an O vacancy with 2 N in place of 2 O beside it near the interface of amorphous HfO2 on amorphous In2O3 (1.3 angstroms inside the In2O3 (amorphous) from interface 1) was studied in r2SCAN (remark: one site in one model; one charge is only metastable; the defect moves or rebonds away from this site; a nearby site is lower; a lower state of another sort isn't counted; an unsure charge correction; the same calculation in HSE06 missed its lab check), where its defect level (+5/+4) above E_V of a-In2O3 equals 3.19 eV.